DFT results

compound; space group; functional; volume per atom [Å3/atom]
ZnInAl; #129; r2SCAN; 19.0